First-principles data

Mg2CaPAs (P3m1, trigonal) was studied in GW (G0W0@HSE06), where its calculated smallest direct gap equals 3.206 eV.

Within DFT-PBEsol, the cadmium mercury zinc selenide Cd2HgZn2Se5 (R3m, rhombohedral) (at the lattice parameters of Cd2HgZn2S5) is found to have a calculated smallest direct gap of 0.328 eV.